r2SCAN+rVV10 predicts that monoclinic silver titanium telluride Ag2TiTe3 [C2/m] has a net magnetization of 0.00 μB/atom.
DFT (r2SCAN) gives rock-salt LaO a net magnetization of 0.00 μB/atom.